First-principles data

With r²SCAN, we obtain for K3GaF6 (potassium gallium fluoride) (space group R-3) a r2SCAN band gap without spin-orbit coupling of 7.07 eV. Calculations on K3NaZn2F8 (potassium sodium zinc fluoride) (space group P-3m1) with r²SCAN yield a VB1–VB2 splitting of 0.00 eV. With r²SCAN, we obtain for BaMgPdAu (space group R3m) a width of the photon-energy range with hyperbolic dispersion of 0.00 eV and an average interband contribution to Im(ε) in the 800–2500 nm range of 32. Calculations on W6Ni6C (tungsten nickel carbide) (space group Fd-3m) with r²SCAN yield a D(EF) with spin-orbit interaction of 0.84 per eV per atom and a cohesive energy including spin-orbit coupling of 6.26 eV/atom. With r²SCAN, we obtain for Sr2Ni3P3 (space group Immm) a colour parameter L* of 73, an a* coordinate in CIELAB color space of -5, a b* value of 6 and a C* (CIELAB color) of 7. With r²SCAN, we obtain for Y2Ir3PdGe4 (yttrium iridium palladium germanide) (space group P-4m2) a shortest Ir–Ge bond length of 2.39 Å, a shortest Pd–Ge bond length of 2.51 Å and a shortest Y–Ir bond length of 3.18 Å. With r²SCAN, we obtain for RbTl4F12 (rubidium thallium fluoride) (space group Im-3m) a reflectance at 450 nm of 2 %, a reflectance at 550 nm of 0.0 %, a reflectance at 633 nm of 2 % and a reflectance at 650 nm of 3 %. Calculations on Ba3Rh4Si16 (barium rhodium silicide) (space group I4/mmm) with r²SCAN yield a colour parameter L* of 76, an a* coordinate in CIELAB color space of 3, a b* value of 1 and a C* (CIELAB color) of 3.